First-principles data

We ran PBEsol on rescaled r²SCAN geometries on a free-standing 0.22 nm thick (100) film of TaC [Fm-3m] (1 atomic layer, 300 K, current along [011]) (remark: not checked against measurements) and found that its ballistic conductance per width (Fermi level shifted by -0.2 eV) is 2.35 G₀/nm, its ballistic conductance per width (Fermi level shifted by -0.1 eV) is 2.30 G₀/nm, its ballistic conductance per width (Fermi level shifted by +0.1 eV) is 2.62 G₀/nm and its ballistic conductance per width (Fermi level shifted by +0.2 eV) is 2.83 G₀/nm.